First-principles data

Sc3RhIn2 in P4/mmm by MACE-MPA-0 (machine-learned potential) => ΔE_f -0.63 eV per atom
Cs5AuO2Se in P4/mmm by PBEsol => ΔE_f -1.06 eV per atom
NiB2 in Pmmn by r2SCAN => ΔE_f 0.03 eV per atom
NiAs2 in C2/c by LDA => ΔE_f -0.15 eV per atom
K2Li2TeSe in Pmc21 by WC (remark: doubtful: it includes the strain energy of another functional's geometry) => ΔE_f -1.10 eV per atom
MgPb2HgTe4 in Pm by r2SCAN => ΔE_f -0.48 eV per atom
CoIr5 in P4/mmm by HSE06 => ΔE_f -0.02 eV per atom
Zr8FeNiCo2 in P422 by WC (remark: doubtful: it includes the strain energy of another functional's geometry) => ΔE_f -0.28 eV per atom
KSeS7 in Cm by r2SCAN+D3(BJ) => ΔE_f -0.24 eV per atom
BeCd2S2Se in Imm2 by vdW-DF2 => ΔE_f -0.75 eV per atom
Pb6S5Te in C2/m by HSE06 (remark: doubtful: it includes the strain energy of another functional's geometry) => ΔE_f -0.51 eV per atom
ZnHg4SSeTe3 in Cm by r2SCAN => ΔE_f -0.29 eV per atom